Computed values

r2SCAN+rVV10 with independent particles and r2SCAN+rVV10's gap gives gamma-silver iodide (r2SCAN+rVV10 optimized structure) (remark: at long wavelengths) a refractive index of 2.25 and a birefringence of 0.000. In the lab, it shows a refractive index of 2.22 (sphalerite, at 589 nm). In the lab, AgI (iodyrite, P63mc) shows a size of the birefringence of 0.01 (single crystal, at 589 nm). optB86b-vdW predicts that fluorite-type cobalt disilicide has a formation energy of -0.46 eV/atom. In experiments on it, the formation enthalpy is -99 kJ/mol (298 K).